Crystal, Symmetry, Case, experimental value, Functional, Remark, Result
AlGe2As, "P2221, #17", -, -, r²SCAN+rVV10, -, crystallographic density D_x 4.45 g/cm^3; E_compound − E_competing phases 176 meV/atom; cohesive energy 3.86 eV/atom; DOS at E_F 0.01 per eV per atom
2-MnP4, P-1, -, "density = 4.065 g/cm³ (triclinic 2-layer (2L), 298 K, X-ray density)", r2SCAN meta-GGA, -, crystallographic density D_x 4.10 g/cm^3; E_compound − E_competing phases -69 meV/atom; cohesive energy 3.70 eV/atom
CuNa4Cl5, "C2/m, #12", -, -, r²SCANh, -, heat of formation -1.80 eV/atom
MgIr2, P63/mmc, -, -, r2SCAN meta-GGA, -, magnetization M 0.00 μB/atom
(001)-oriented TiDyO3Cl surface, "C2/m, #12", -, -, r²SCAN+rVV10, 4f levels left out, electron affinity E_ea calculated with a semilocal XC functional 4.08 eV; semilocal ionization energy 7.82 eV
(110)-oriented CuRb2As surface, "Cmcm, #63", slab: large, -, the study of adsorption in HSE06 (starting from r²SCAN+rVV10's structures), at this coverage, hydrogen adsorption energy calculated with the HSE06 hybrid functional 0.40 eV
Sr2CuSiI, P63/mmc, -, -, r²SCAN+rVV10, -, heat of formation -0.94 eV/atom
AlScSe3, "C2/m, #12", -, -, r2SCAN meta-GGA, -, modulus of rigidity (G) 29 GPa; Young modulus 76 GPa
Tl2Rh2O7, Fd-3m, -, -, r2SCAN meta-GGA, -, modulus of rigidity (G) 78 GPa; Young modulus 206 GPa
(001)-oriented SnTe3 surface, "P4/mmm, #123", -, -, r²SCAN+rVV10, -, work function Φ 4.76 eV
BeRuDyB, "P212121, #19", -, -, r2SCAN meta-GGA, -, crystallographic density D_x 8.88 g/cm^3; E_compound − E_competing phases 27 meV/atom; DOS at E_F 0.06 per eV per atom
Ta2HfC3, "Immm, #71", -, -, r2SCAN meta-GGA, -, heat of formation -0.85 eV/atom
AlRu4Ge3, "Pmmm, #47", -, -, r2SCAN meta-GGA, -, modulus of rigidity (G) 77 GPa; Young modulus 208 GPa
Li4Mg24Zn8Hf3O40, P1, -, -, HSE06 hybrid DFT, -, calculated minimum direct band gap 5.13 eV
(133)-oriented Ru5Nd2B4 surface, "Fmmm, #69", -, -, r2SCAN meta-GGA, -, surface energy 1.97 J/m^2
(001)-oriented Au4Li2Rb surface, "P4/mmm, #123", -, -, r2SCAN meta-GGA, -, work function Φ 1.68 eV
Lu4Pd3, I4/mmm, (107) surface, -, r2SCAN meta-GGA, -, work function Φ 3.38 eV
Ta3Hf2Cd4Mg4La3O24, "P1, #1", -, -, HSEsol, -, volume 12.1 Å³/atom
Al2HgGeAs4, "Pmn21, #31", -, -, r²SCAN+rVV10, -, crystallographic density D_x 5.48 g/cm^3; cohesive energy 3.35 eV/atom
CdI2-type germanium diiodide, -, -, -, "the study of doping limits (r²SCAN+rVV10, against HSE06's band edges)", -, "E_pin(p-type) − E_VBM 0.26 eV; upper limit of the Fermi level under n-type doping, measured down from the CBM 1.54 eV; lesser of the p-type doping limit above E_V and the n-type doping limit below E_C 0.26 eV"
(101)-oriented SnFeNb surface, "Pnma, #62", -, -, r2SCAN meta-GGA, -, surface energy 1.32 J/m^2
NiRhAl2, P4/mmm, -, -, r²SCAN+rVV10, -, heat of formation -0.89 eV/atom
(001)-oriented W4TaGeB2 surface, "I4/mcm, #140", -, -, r2SCAN meta-GGA, -, surface energy 2.68 J/m^2
franklinite (zinc ferrite), -, "ion: H, by: interstitial, directions: 3", -, "a search for hops corrected in HSE06 (with a learned potential, which alone relaxed some or all structures)", -, HSE06-calculated migration energy E_m for 3D diffusion of H_i 0.43 eV